Calculated properties

Sc<sub>2</sub>IrCrO<sub>8</sub> (Cmmm), neutral vacancy on the Sc sublattice (VSc), 24-atom cell; GGA-PBEsol; density of states within about 0.4 eV of the Fermi level 0.412 states/eV per atom; spin polarisation near the Fermi level -3.42 %; net spin moment of the cell 1.006 μB; largest spin moment on one atom 0.866 μB
UReB<sub>4</sub> (Cmmm), Hf atom occupying a U lattice site (HfU), 1 in 4; r2SCAN+SOC (remark: doubtful: it includes the strain energy of another functional's geometry); substitution energy 0.21 eV
pyroxene-type iron metagermanate, (001) face, 10.0 Å film; GGA-PBEsol; work function 5.05 eV
ordered Hf<sub>0.5</sub>Zr<sub>0.5</sub>STe, sheet; AM05 (remark: doubtful); work function 4.90 eV
SrGaSiH (P3m1), Ge atom occupying a Ga lattice site (GeGa), 1 in 9; r²SCAN (remark: doubtful); mean distance from the doped site to its nearest neighbour 1.706 Å
ordered AlAs<sub>0.5</sub>P<sub>0.5</sub> (P4/mmm); SevenNet-0 (machine-learned potential); volume 17.5 Å³/atom
ReMo2S4Se2 (Cm, no. 8), two-dimensional structure, 2-layer slab; r2SCAN+D3(BJ); work function 4.16 eV
ordered LaNiSb<sub>0.5</sub>P<sub>0.5</sub> (P-6m2), Pt atom occupying a Ni lattice site (PtNi) (next to 3 Sb), 1 in 8; WC; density of states within about 0.4 eV of the Fermi level 0.596 states/eV per atom